Calculated properties

| compound | system | theory | interatomic Ge-O distance in the activated complex (bond made by the reaction) [Å] | interatomic S-H distance in the activated complex (bond made by the reaction) [Å] | interatomic O-H distance in the activated complex (bond cleaved by the reaction) [Å] | interatomic Ge-S distance in the activated complex (bond cleaved by the reaction) [Å] | minimum possible magnitude of the TS imaginary frequency [cm^-1] |
|---|---|---|---|---|---|---|---|
| Ge(100)-(2×1), with one SH and one H on each dimer, and every SH on the same side of the row | etch step (*Ge)2(*GeH)Ge(SH) + H2O(g) → (*Ge)2(*GeH)Ge(OH) + H2S(g) (H2O replacing SH), at a site where one Ge atom starts bonded to S at 2.26, Ge at 2.45, Ge at 2.46, Ge at 2.50 Å, 1.28 nm² cell | r²SCAN+rVV10 | 2.08 | 2.10 | 1.00 | 2.86 | 155 |